Compound & Space group & Case & Theory & Largest displacement magnitude among host-lattice atoms [Å] \\
\hline
Pt4Ni & I4/m & neutral O interstitial, 30-atom cell & GGA-PBEsol & 0.393 \\
NbPt$_{6}$In & P4/mmm & neutral interstitial C ($\mathrm{C_{i}}$), cell size N$_{atoms}$ = 32 & r²SCAN & 0.104 \\
LaZrGe & P4/nmm & neutral La self-interstitial ($\mathrm{La_{i}}$), cell size N$_{atoms}$ = 24 & r²SCAN & 0.376 \\
Lu4Rh7Ge6 & Im-3m & neutral Lu interstitial, 34-atom cell & r²SCAN & 1.165 \\